First-principles data

When an In atom (bonded to 5 O; 2.66 Å from the defect) at interstitial H (charge +1; as a hydroxyl; nearest metals Ga at 2.4 Å, In at 2.6 Å, In at 2.6 Å, In at 2.7 Å and In at 2.9 Å) in a-In-Ga-O (cation ratio In:Ga = 1:1) is calculated with r²SCAN (remark: such values missed their lab check, which had only other elements; a learned potential made the glass), the ¹¹⁵In quadrupolar coupling constant C_Q is -204 MHz and the quadrupolar asymmetry parameter ηQ is 0.68. We ran r²SCAN on an In atom (bonded to 5 O; 3.10 Å from the defect) at interstitial H (charge +1; as a hydroxyl; nearest metals In at 2.6 Å, In at 2.7 Å, In at 2.7 Å, In at 2.8 Å and In at 2.8 Å) in amorphous In-Zn oxide (In:Zn = 5:1) (remark: such values missed their lab check, which had only other elements; a learned potential made the glass) and found that its ¹¹⁵In quadrupolar coupling constant C_Q is 218 MHz and its quadrupolar asymmetry parameter ηQ is 0.68. When an In atom (bonded to 5 O; to 6 O without the defect; 2.54 Å from the defect) at interstitial H (charge +1; as a hydroxyl; nearest metals In at 2.5 Å, Ga at 2.6 Å, In at 2.6 Å, Ga at 2.8 Å and In at 2.8 Å) in a-In-Ga-O (cation ratio In:Ga = 2:1) is calculated with LAK on r²SCAN geometries (remark: such values missed their lab check, which had only other elements; a learned potential made the glass), the ¹¹⁵In quadrupolar coupling constant C_Q is -198 MHz. When an In atom (neighbours O at 2.10, 2.19, 2.20 and 2.39 Å; H at 1.75 Å; nearest metal In at 3.41 Å; 1.75 Å from the defect) at an O vacancy with one H 2.8 Å away (charge -1; as H on metal; the missing O was bonded to 4 In; the metals nearest to the vacant site are In at 1.8 Å, In at 2.1 Å, In at 2.1 Å, In at 2.6 Å and In at 3.7 Å) in amorphous-phase In₂O₃ is calculated with HSE06 on r²SCAN geometries (remark: such values missed their lab check, which had only other elements; a learned potential made the glass; it may ionize in a larger cell; metals trap two of the electrons, and in HSE06 such forms are almost never as stable as charge +1; the sign means little, as η is near 1), the ¹¹⁵In quadrupolar coupling constant C_Q is -462 MHz and the quadrupolar asymmetry parameter ηQ is 0.91. When an In atom (bonded to 6 O; 3.43 Å from the defect) at interstitial H (charge -1; as H on metal; nearest metals In at 1.8 Å, In at 3.1 Å, In at 3.4 Å, In at 3.5 Å and In at 3.5 Å) in a-InGaZnO (In:Ga:Zn = 4:1:1) is calculated with r²SCAN (remark: such values missed their lab check, which had only other elements; a learned potential made the glass; usually not the lowest form at this charge), the ¹¹⁵In quadrupolar coupling constant C_Q is 193 MHz and the quadrupolar asymmetry parameter ηQ is 0.33.